Simulation summary

* Rh₃W [P6₃/mmc], neutral tungsten vacancy (VW), under +1% of biaxial strain in the (0001) plane, 24-atom cell: GGA-PBE mean outward shift of the defect site's first shell of neighbours 0.007 Å, largest shift of a host atom 0.048 Å
* In2TeS [Pmn21], (100) surface, 4.3 Å film: GGA-PBE surface energy 0.17 J/m2
* Na2SeO [P4/mmm], neutral Se vacancy, 32-atom cell, from the pure elements: PBE+D3(BJ) (remark: doubtful: it includes the strain energy of another functional's geometry) defect formation energy 0.52 eV
* C₂PbSi [R3m], neutral interstitial lithium (Liᵢ), under -1% of biaxial strain in the (0001) plane (on the ordered crystal's own axes), 28-atom cell, from the pure elements: GGA-PBEsol (remark: doubtful: it includes the strain energy of another functional's geometry) defect formation energy 0.47 eV